Simulation summary

According to DFT-PBE, Rb2ZnFeO4 [I-4] has a mass per unit volume of 4.42 g/cc, a signed distance to the hull of all other phases (positive above) of 26 meV/atom and a cohesive energy (E$_{coh}$) of 3.91 eV/atom.